First-principles data

formula, case, method, remark, result
gaseous YBr2, -, PBE0-D3(BJ), -, Y-Br distance (centre to ligand) 2.569 Å; intrinsic atomic orbital charge on the central Y 0.79 e; Bader charge on the central Y 1.44 e
gaseous Co(iPr-amd)2, "iPr-amd: N,N'-diisopropylacetamidinate", ωB97M-V//PBE0-D3(BJ), -, ground-state spin multiplicity 4
gaseous ReO2, name: rhenium dioxide, binary-encounter-Bethe (BEB) theory on Hartree-Fock orbitals with an ωB97M-V threshold, not checked against measurements; Hartree-Fock's electronic state may differ from DFT's, "electron-impact ionization rate coefficient (Maxwellian electrons, kT = 2 eV) 9.9e-17 m³/s; electron-impact ionization rate coefficient (Maxwellian electrons, kT = 3 eV) 9.2e-16 m³/s; electron-impact ionization rate coefficient (Maxwellian electrons, kT = 5 eV) 6.9e-15 m³/s; electron-impact ionization rate coefficient (Maxwellian electrons, kT = 10 eV) 4e-14 m³/s"
dissociative electron attachment to gas-phase MnI(CO) yielding Mn(CO)⁻ + I, -, r²SCAN-D4//ωB97X-D3(BJ), not checked against measurements, thermochemical threshold energy at 0 K 2.80 eV
electron-impact fragmentation of HfCl2(NH2) gas into the positive ion HfCl2⁺ and the negative ion NH2⁻, -, ωB97M-V//ωB97X-D3(BJ), not checked against measurements, thermochemical threshold energy at 0 K 11.41 eV
pseudomorphically strained Al thin film on an adsorbate-free TaC(100) substrate, -, rev-vdW-DF2, the same calculation in r2SCAN+rVV10 missed its lab check on wetting, "energy per atom to add monolayer 1 from the unstrained bulk metal (negative if it wets) -0.06 eV; energy per atom to add monolayer 2 from the unstrained bulk metal 0.00 eV; energy per atom to add monolayer 3 from the unstrained bulk metal 0.22 eV; change in surface energy from the first monolayer, against the bulk metal -0.10 J/m²; binding energy per atom of the first monolayer against free atoms (positive if bound) 3.41 eV"
dissociation of adsorbed AlH3F into adsorbed AlH3 and F on the Al/Ir-terminated IrAl(110) surface, -, harmonic transition-state theory on rev-vdW-DF2, this method missed its lab check on barriers; a bond is so stretched that an adsorbate may be little more than its pieces, "log10 of the backward rate constant in s⁻¹ (300 °C, per site at unit coverages) 11.1"
Σ5 (430)/(100)[001] asymmetric tilt grain boundary in bcc Ta, -, RPBE, the same calculation in r2SCAN missed its lab check, grain boundary energy 1.468 J/m²
a-InGaZnO4 model prepared by cooling at 270 K/ps, "O atom (bonded to 1 In and 3 Zn; 2.55 Å from the defect) at an O vacancy (charge 0; the missing O was bonded to 1 In and 3 Zn; nearest metals In at 1.4 Å, Zn at 1.7 Å, Zn at 2.1 Å, Zn at 2.4 Å and Ga at 3.7 Å)", r2SCAN meta-GGA, not checked against measurements; a learned potential made the glass; with the core hole its sign may differ, initial-state O 1s binding-energy shift (relative to its element's mean in the defect-free film) 0.71 eV; initial-state O 1s binding-energy shift (relative to the same atom without the defect) 0.48 eV
gas-phase dissociative ionization e⁻ + Ti(CF3)(OMe)3 → Ti(CF3)(OMe)2 + OCH3⁺ (rearranged) + 2 e⁻, -, r²SCAN-D4//ωB97X-D3(BJ), not checked against measurements, thermochemical threshold energy at 0 K 11.64 eV
bare Ir(111) surface, "C atom (bonded to 3 C and Pt) of intact adsorbed Pt(MeCp)Me3, θ = 0.98 nm⁻²", r²SCAN+rVV10, -, shortest bond length C-C 1.40 Å; longest bond length C-C 1.49 Å; bond length C-Pt 2.31 Å; height above the adsorbate-free surface's top heavy atom 2.9 Å
dissociation of adsorbed CH4 into adsorbed CH3 and H on the Al/Rh-terminated RhAl(110) surface, -, rev-vdW-DF2, not checked against measurements, reaction energy (each species adsorbed separately) 0.16 eV
baddeleyite (ZrO2), "Fe dopant on a Zr site (Fe_Zr), most stable configuration of each charge state", HSE06 hybrid DFT, the spin is unsure; the supercell may bias an open shell's anisotropy; not checked against measurements, transition level above the valence band top at a hydrostatic volume change of -1.5% (0/-1) 0.819 eV; transition level above the valence band top at a hydrostatic volume change of +1.5% (0/-1) 0.796 eV; transition level above the valence band top at -2% biaxial strain in the (001) plane (0/-1) 1.021 eV; transition level above the valence band top at +2% biaxial strain in the (001) plane (0/-1) 0.701 eV; transition level above the valence band top at -1% strain under uniaxial stress along [100] (0/-1) 0.837 eV; transition level above the valence band top at +1% strain under uniaxial stress along [100] (0/-1) 0.762 eV
amorphous SiO2 with 4.1 OH per nm², "reaction O-[C4H12NSi]* + Hf(OtBu)4 → O-Hf(OtBu)3* + [C4H12NSi]OtBu (Hf(OtBu)4 = tetrakis(tert-butoxo)hafnium) at a full inhibitor layer of bis(dimethylamino)dimethylsilane (bound by SiMe2(NMe2)2 + H* → SiC4H12N* + C2H7N; 2.1 per nm²), less one molecule per cell,, 1.45 nm² cell", optB88-vdW//r²SCAN+rVV10, "not checked against measurements; from a constrained structure, not a true saddle; one patch of a glass that a learned potential made; the reference layer relaxed to a lower form; the slab has a lower form", transition-state energy (relative to the separated reactants) 0.43 eV
"Si(100)-(2×1), with one H on each dimer atom, then modified (H replaced by F: 3.4 per nm²)", "recoil ejection of SiF from the surface, kick along the outward normal to the group SiF as a whole, which has 3 Si-Si bonds to the surface and whose Si lies 1.51 Å below the highest atom, 1.18 nm² cell at 0 K, one trajectory after a recoil of 8.689 eV", r²SCAN molecular dynamics, -, rise of the SiF (at 101.8 fs) 3.51 Å; rise of the SiF (at 128.8 fs) 4.01 Å; rise of the SiF (at 160.3 fs) 4.51 Å
baddeleyite-type HfO2, "Hg dopant on a Hf site (Hg_Hf), spin-polarized, total moment 1 μB at charge state -1 and 0 μB at charge state -2", HSE06 hybrid DFT, -, transition level above valence band (-1/-2) 1.43 eV; transition level below conduction band (-1/-2) 4.29 eV
amorphous oxide with a metal composition of In:Ga:Zn = 1:1:2, "Zn atom (bonded to 4 O; 3.55 Å from the defect) at interstitial H (charge +1; as a hydroxyl; nearest metals Zn at 2.4 Å, Zn at 2.6 Å, Zn at 2.9 Å, In at 2.9 Å and In at 3.4 Å)", HSE06 on r²SCAN geometries, such values missed their lab check; a learned potential made the glass, quadrupole coupling C_Q of ⁶⁷Zn 28.2 MHz
β-Si3N4(0001) with 6.0 OH and 6.0 NH per nm², "reaction [C4H12NSi]* + Ru(tmm)(CO)3 → [C4H12NSi]Ru(tmm)(CO)2* + CO (Ru(tmm)(CO)3 = tricarbonyl(trimethylenemethane)ruthenium) at a full inhibitor layer of bis(dimethylamino)dimethylsilane (bound by SiMe2(NMe2)2 + H* → SiC4H12N* + C2H7N; 2.0 per nm²), less one molecule per cell,, 1.50 nm² cell", rev-vdW-DF2//r²SCAN+rVV10, not checked against measurements; an unconfirmed saddle; the slab has a lower form, transition-state energy (relative to the separated reactants) 1.71 eV; activation barrier (from the adsorbed state) 2.35 eV
p(2×2) asymmetric-dimer phase of clean Si0.5Ge0.5(100), "O atom (bonded to C, and to Si of the surface) of intact adsorbed hexafluoroacetylacetone (enol), θ = 0.82 nm⁻²", r²SCAN+rVV10, one random arrangement of the alloy, bond length O-C 1.35 Å; bond length O-Si (to the surface) 1.70 Å; height above the adsorbate-free surface's top heavy atom 1.1 Å
gas-phase dissociation Hf(SiCl3)Cl3⁺ (rearranged) → HfCl3⁺ + SiCl3, -, ωB97M-V//ωB97X-D3(BJ), not checked against measurements, dissociation energy at 0 K 1.95 eV
amorphous MoO3 with 4.1 OH/nm² (model of the native oxide on Mo), "full inhibitor layer of acetic acid (bound by AcOH + OH* → C2H3O2* + H2O), lateral cell area 1.46 nm², 4.1 molecules per square nanometre", HSE06-D3(BJ)//r²SCAN+rVV10, r2SCAN+rVV10 missed its lab check on layers' densities and losses; one patch of a glass that a learned potential made; the full layer is unfavourable at 200 °C and 100 Pa, mean reaction energy per molecule 0.26 eV; reaction energy of putting back the most weakly held molecule 0.52 eV
amorphous In-Ga-O with In:Ga = 2:1, "O atom (bonded to 2 In and 2 Ga; 3.53 Å from the defect) at interstitial H (charge +1; as a hydroxyl; nearest metals Ga at 2.5 Å, Ga at 2.6 Å, Ga at 2.6 Å, In at 2.8 Å and In at 2.9 Å)", LAK on r²SCAN geometries, such values missed their lab check; a learned potential made the glass, quadrupole coupling C_Q of ¹⁷O 2.33 MHz
the reactant complex of the gas-phase oxidative addition RhCl(CO)2 + SiH2Cl2 → RhH(SiHCl2)Cl(CO)2, singlet, ωB97X-D3(BJ), -, entropy at 298 K and 1 bar relative to the separated reactants -169.6 J/(mol K); Rh-Cl distance (additional bond between the two reactants) 2.43 Å; Rh-Cl Mayer bond order (additional bond between the two reactants) 0.40; Cl-Si distance (additional bond between the two reactants) 2.85 Å; Cl-Si Mayer bond order (additional bond between the two reactants) 0.23; total Hirshfeld charge on the first reactant's atoms -0.07 e
Mn at the (10-13)[1-210] symmetric tilt grain boundary in hcp Ru, "substituting for Ru, 2.25 solute atoms per nm²", DFT (PBEsol), -, magnetic moment of the Mn solute 2.23 μB
CH2CCHCCH2* → CH2CCH* + CH2C* on Al/Sc-terminated Al3Sc(111), -, rev-vdW-DF2, this method missed its lab check, activation barrier from the adsorbed reactant 1.09 eV
reaction Rh(hfac)(CO)2* + O* → Rh(hfac)(CO)* + CO2* on Rh(111), hfac: hexafluoroacetylacetonate, r²SCAN+rVV10//rev-vdW-DF2, this method puts whole depositions too far uphill; the slab's lower magnetic state isn't used, reaction energy (each species adsorbed separately) 1.32 eV
gas-phase dissociative electron attachment e⁻ + Ta(O)Me3 → TaMe3⁻ + O, -, CCSD(T)//ωB97X-D3(BJ), not checked against measurements; a ground state's spin is unsure, thermochemical threshold energy at 0 K 8.27 eV
gaseous RhCl(PF3), name: chloro(trifluorophosphine)rhodium, PBE0-D3(BJ)//ωB97X-D3(BJ), not checked against measurements, anion vertical detachment energy 3.28 eV
SrTiO3–CaHfO3 perovskite superlattice with (111) orientation, "period of 3 + 1 cation planes, relaxed to zero stress", r²SCAN+rVV10, not checked against measurements, energy relative to 0.75 perovskite SrTiO3 + 0.25 perovskite CaHfO3 102.6 meV per formula unit
amorphous SiOₓ with x = 1.5 (modelled as Si44O66), "reaction Si-O + H2O → Si-OH + H-O of one molecule with one Si-O bond, at one 1.64 Å bond picked for a low transition state, with the attacked Si bonded to 3 O and 1 Si, and the leaving O to 2 Si at an angle of 141° to the bond", r²SCAN+rVV10, "barely checked against measurements; the glass is a bond-switching model; probably about 0.2 eV too low, to judge by coupled cluster on molecules", transition-state energy (relative to the free gas and the empty glass) 0.41 eV; activation barrier (from the molecule's lowest state beside the bond) 0.88 eV
w-AlN, "As dopant on an Al site (As_Al), charge -1, spin 1/2, about Cs symmetry, nucleus: Al with 4 N at 1.88 to 1.90 Å, 5.07 Å from the atom with the most spin, mean of 2 alike", DD-PBE0 on HSE06 geometries, this charge is never the stable one; the isotropic part lacks core polarization, isotropic ²⁷Al hyperfine coupling a 10.3 MHz; axial ²⁷Al hyperfine coupling b (A∥ = a + 2b) 0.79 MHz
dissociation of an isolated RuO3F molecule into RuO3 and F⁻ upon capture of a free electron, -, PBE0-D3(BJ)//ωB97X-D3(BJ), not checked against measurements, thermochemical threshold energy at 0 K -0.13 eV